First-principles data

Compound & Symmetry & Case & Method & Remark & Result \\
\hline
C-substituted cubic BN (F-43m) ([C] = 5.3×10²¹ cm⁻³, 6.25% of N sites) & - & neutral dopants on a regular lattice, r2SCAN cell of the dopant-free crystal, SOC off & HSE06 on r2SCAN geometries & not checked against measurements & free-hole-to-acceptor ratio p/NA 1; theoretical bandgap of the undoped material 5.787 eV \\
CHOH adsorbed on the (0001) surface of ruthenium precovered with 1.3 cod per nm² & - & 1.59 nm² cell, cod: 1,5-cyclooctadiene & RPBE//rev-vdW-DF2 & the same calculation in rev-vdW-DF2 missed its lab check on clean surfaces; an adsorbed state may be short-lived; the clean surface's cell may differ in width & ΔE_ads relative to the clean surface (positive = weaker adsorption) 0.18 eV \\
reaction Ni(CH2CHCH2)(Cp)* + H* → Ni(Cp)* + CH3CHCH2* on Ni/Si-terminated NiSi(010) (axes b < a < c) & - & - & harmonic transition-state theory on optB88-vdW//rev-vdW-DF2 & the same calculation in rev-vdW-DF2 missed its lab check on barriers; a lower path, on which other bonds change too, may exist; the barrier may be far too high, as the path may not begin at the reactant's lowest pose; only an estimate, as no saddle converged & log10 of the forward rate constant in s⁻¹ at 200 °C, per site at unit coverages 2.2; log10 of the forward rate constant in s⁻¹ at 300 °C, per site at unit coverages 4.2; log10 of the forward rate constant in s⁻¹ at 400 °C, per site at unit coverages 5.6; common logarithm of the rate constant of the back reaction in s⁻¹ per site, at 300 °C and unit coverages -10.0 \\
InN(0001)-2×2, N adatom structure, H-covered & - & reaction SiH4(g) + H* → SiH3* + H2(g) (exchange with a surface group; the molecule's Si atom gives one of its own H atoms to the leaving group, and takes the surface's) at a surface N adatom, 1.30 nm² simulation cell & rev-vdW-DF2//r2SCAN+rVV10 & not checked against measurements & reactant adsorption energy (negative if bound) -0.24 eV; reaction energy with both reactants and products at infinite separation -0.26 eV; product-complex energy relative to the separated reactants (products adsorbed, not yet desorbed) -0.32 eV; energy needed to release the adsorbed product into the gas phase 0.06 eV \\
β-Si3N4(0001) (F: 6.0 nm⁻², NH: 6.0 nm⁻²) plus 4.0 adsorbed HF per nm² & - & removal of one surface atom as NH3(g), in-plane supercell area: 1.50 nm2 & HSE06//r2SCAN+rVV10 & not checked against measurements; a rebuilt layer, which a real surface needn't reach; an upper bound & E_removal (easiest site found, any ligands from the surface) 0.77 eV \\
anatase TiO2 & I41/amd & Ni on Ti's site, charge 0 & r2SCAN & metastable, as the same atoms form a lower defect & average Bader charge of 6 O atoms 1.9 Å from the defect center -1.03 e; average Bader charge of 4 Ti atoms 3.0 Å from the defect center 2.34 e; average Bader charge of 2 Ti atoms 3.7 Å from the defect center 2.34 e; average Bader charge of 2 Ti atoms 3.8 Å from the defect center 2.34 e; O Bader charge (one atom, 3.9 Å from the defect center) -1.17 e; average Bader charge of 2 O atoms 4.2 Å from the defect center -1.17 e \\
O vacancy in amorphous In2O3 (in cells of 150 atoms) & - & site mean, EF set to the CBM, μ = ½E(O2) & HSE06 (relaxed in HSE06) & a learned potential made the glass; not checked against measurements & defect formation energy, q = +2 1.33 eV \\
interstitial H near the interface of HfO2/SiO2 on Si(001) (model 2) & - & 0.6 Å into the Si from interface 4, the lower (001) face of Si against SiO2, bonded to 1 O at charge +1, bonded to 1 Hf + 1 Si at charge -1 & TASK & one site in one model; its depth differs with its charge; the same calculation in HSE06 missed its lab check & (+1/-1) charge transition level above the Si VBM 0.58 eV \\
clean In0.5Ga0.5As(110) with adsorbed C2H4 & - & molecular adsorbate, areal density 0.69 nm⁻² & r2SCAN+rVV10 & the alloy is an ordered stand-in & shortest adsorbate–surface C–In distance 2.79 angstrom; largest change in carbon-carbon bond length on adsorption 0.014 angstrom; largest adsorption-induced change in C-H bond length 0.001 angstrom \\
adsorbed atomic C on Si-terminated Mo3Si(110) precovered with CO at 3.0 × 10¹⁴ cm⁻² & - & periodic surface cell of 1.35 square nanometres & rev-vdW-DF2 & this method missed its lab check on clean surfaces & formation energy ΔEf with respect to gaseous CH4 and H2 2.39 eV; ΔE_ads relative to the clean surface (positive = weaker adsorption) -0.02 eV \\
gaseous BMe3(OH2) & - & name: aquatrimethylboron & binary-encounter-Bethe (BEB) theory on G0W0 levels//ωB97X-D3(BJ) & not checked against measurements & total electron impact ionisation cross-section at 100 eV 14.4 Å²; total electron impact ionisation cross-section at 200 eV 11.3 Å²; total electron impact ionisation cross-section at 500 eV 6.61 Å²; total electron impact ionisation cross-section at 1000 eV 4.00 Å² \\
Ge-site-doped SiGe (F-43m) with 7.3×10²⁰ Mn atoms per cm³ (3.12% of that sublattice) & - & long-range-ordered alloy, regularly spaced neutral dopants, constrained to the pristine r2SCAN cell, no SO coupling & HSE06 on r2SCAN geometries & not checked against measurements; the valence band edge is ill-defined & theoretical center of gravity of the majority-spin in-gap impurity band relative to the valence-band maximum 0.50 eV; theoretical lower edge of the majority-spin in-gap impurity band relative to the VBM 0.26 eV; theoretical majority-spin in-gap impurity band maximum above the valence band edge 0.72 eV; fractional occupancy f of the majority-spin impurity band within the gap 0.0 %; projection of the spin-up (majority) in-gap impurity band onto the Mn atom 18 %; degree of localisation of the majority-spin in-gap impurity band on the atoms neighbouring Mn 25 % \\